| formula | symmetry | system | functional | remark | result |
|---|---|---|---|---|---|
| wurtzite aluminum nitride | - | magnesium–germanium complex (Mg_Al–Ge_Al), charge +1, spin 1/2, about Cs symmetry, nucleus: N with 3 Al at 1.91 Å and 1 Mg at 2.20 Å, with the most spin | DD-PBE0 on HSE06 geometries | - | a_iso(¹⁴N) 16.0 MHz; nitrogen-14 anisotropic hyperfine parameter (A∥ − a)/2 30.7 MHz; C_Q(¹⁴N) 5.16 MHz; spin density integrated over the atom's Voronoi cell 0.648 electrons |
| third transition state (TS3) in the mechanism by which H3PO4 breaks the Si–N bond of SiF3-NHBH2 (a cluster representing SiBN) in water | - | 3 further explicit waters, etchant at 1 mol/L, associative path; at this point: Si-N breaks | ωB97M-V/SMD//B3LYP-D4 | - | Wiberg index of the scissile Si–N bond to the leaving group 0.21; IAO atomic charge at the Si centre 2.08 e; leaving-nitrogen IAO charge -0.81 e |
| a-In-Ga-O (cation ratio In:Ga = 1:1) | - | O atom (bonded to 1 In and 2 Ga; 3.13 Å from the defect) at an O vacancy (charge 0; the missing O was bonded to 1 In and 2 Ga; nearest metals In at 1.5 Å, Ga at 1.8 Å, Ga at 2.5 Å, Ga at 3.0 Å and Ga at 3.6 Å) | DFT (r2SCAN) | not checked against measurements; a learned potential made the glass; with the core hole its sign may differ | initial-state O 1s core-level binding energy shift relative to the O average in the defect-free film 0.69 eV; O 1s binding energy shift in the initial-state approximation, relative to the same atom without the defect 0.25 eV |
| clean monoclinic HfO2(001) surface | - | C atom (in C4F4; bonded to F and C, and to O of the surface) of reacted hexafluorobutadiene (split into C4F4 (on Hf and O) and 2 × F (on Hf)), coverage 0.95 per nm² | HSE06 ΔSCF on r2SCAN+rVV10 geometries | not checked against measurements; the surface is metastable, as it has a lower form; other products may be lower; less sure, as electrons probably drifted into a level that the hole pulls down | C 1s binding energy shift relative to C bonded to 2 F and C in gas-phase C4F6 -0.09 eV |
| reaction Ni(EtCp)2* → Ni(cyclo[C(CHCH3)CHCHCHCH])(EtCp)* + H* on Ni/Si-terminated NiSi(111) precovered with 5.2 Cl per nm² | - | 1.54 nm² cell | RPBE//rev-vdW-DF2 | the layer rearranges into a higher form than its reference, and a lower one may exist; the search may have missed a lower arrangement of the layer | transition-state destabilization relative to the clean surface, both energies referenced to the gas (positive = less stable) 1.25 eV |
| the reactant complex of the gas-phase abstraction Rh(Me-amd)(CO)2 + O → Rh(CH3NC(CH3)NCH2)(CO)2 + OH | - | triplet; Me-amd: N,N'-dimethylacetamidinate | PBE0-D3(BJ)//ωB97X-D3(BJ) | not checked against measurements | 298 K enthalpy referenced to the isolated reactants -97.7 kJ/mol |
| Ga on Al's site near the interface of Al2O3 on GaN(0001) | - | 4.8 Å into the amorphous Al2O3 from interface 1, the Ga face, (0001), of GaN against Al2O3, at a site bonded to 4 O | hybrid DFT (HSE06) | one site in one model; one charge is only metastable; the glass itself may hold the carrier; this method missed its lab check | (0/-2) charge transition level above the a-Al2O3 VBM 4.36 eV; thermodynamic transition level (0/-2), energy below the conduction band minimum of amorphous Al2O3 1.08 eV |
| bare Al(111) | - | surface Al atom (bonded to 6 Al, and to Cl and W of the adsorbate; 0.3 Å above the adsorbate-free surface's top heavy atom) beside the adsorbed product of the step WCl5 → WCl4* + Cl*, coverage 0.91 per nm² | PBEsol ΔSCF on r2SCAN+rVV10 geometries | its lab check passed, but had no case like this; the product may have lower forms | Al 2p3/2 core-level binding energy relative to E_F (calibrated against one experimental peak) 73.18 eV; aluminum 2p3/2 core-electron binding energy shift (ΔCEBE) from the same level in the substrate 0.54 eV |
| the gas-phase protolysis BBr3 + CH3C(O)OH → BBr2OC(CH3)(O) + HBr | - | - | transition-state theory with Eckart tunneling on CCSD(T)//ωB97X-D3(BJ) | the same calculation in ωB97M-V missed its lab check on rates; overstated, as the saddle lies below the reactants; its basis overbinds saddles with such heavy atoms, so the barrier is probably too low | decadic logarithm of the reaction rate constant in cm³ per molecule per second at 100 °C in the high-pressure limit -12.5; decadic logarithm of the reaction rate constant in cm³ per molecule per second at 200 °C in the high-pressure limit -13.0; decadic logarithm of the reaction rate constant in cm³ per molecule per second at 300 °C in the high-pressure limit -13.3; decadic logarithm of the reaction rate constant in cm³ per molecule per second at 400 °C in the high-pressure limit -13.5 |
| alpha-quartz SiO2 | P3221 | S on O's site next to interstitial Li, net spin 0 μB at charge +1 and 1 μB at charge 0 | DD-r2SCAN | one charge is never the lowest (negative U); the pair isn't bound at some charges; one vibration describes it poorly; such values missed their lab check | Huang-Rhys parameter for charge state +1, from the relaxed geometry of charge state 0 97; accepting-mode phonon energy ħΩ for charge state +1, along the +1/0 configuration coordinate 50 meV; accepting-mode phonon energy ħΩ for charge state 0, along the +1/0 configuration coordinate 36 meV; free-to-bound emission linewidth at 0 K (hole capture in charge state 0) 0.65 eV |
| O vacancy with added F near the interface of monoclinic HfO2(001) on amorphous SiO2 | - | 0.7 Å into the monoclinic HfO2 from interface 1 | HISS | one site in one model; its rebonding leaves an atom further out short of a bond; the same calculation in HSE06 missed its lab check | E_t − E_V (+1/-1, m-HfO2) 5.57 eV |
| molybdenum | Im-3m | ordered Bi-for-Mo substitution (1 per 16 Mo sites), neutral Mo15Bi cell of symmetry Pm-3m, in tension along [100], other stresses relaxed | DFT (PBEsol) | - | true stress at 15% elongation 20.5 GPa; true stress at 17.5% elongation 17.8 GPa |